DFT results

Crystal	System	Method	Outward normal displacement Δz of OH at 7.62 fs [Å]	Outward normal displacement Δz of OH at 16.37 fs [Å]	Outward normal displacement Δz of OH at 26.87 fs [Å]	Outward normal displacement Δz of OH at 41.87 fs [Å]	Outward normal displacement Δz of OH at 59.87 fs [Å]	Outward normal displacement Δz of OH at 80.87 fs [Å]
GaAs(110), with one OH on each top Ga and one H on each top As	recoil ejection of OH from the surface, kick along the outward normal to the group OH as a whole, which has 1 O-Ga bond to the surface and whose O lies 0.49 Å below the highest atom, 1.35 nm² cell at 0 K, one trajectory after a recoil of 4.743 eV	r2SCAN molecular dynamics	0.53	1.04	1.51	2.03	2.53	3.00